Simulation summary

Calculations on monoclinic SrBiSe3 (C2/m, #12) with DFT-PBEsol yield a ΔEf of -0.91 eV atom⁻¹.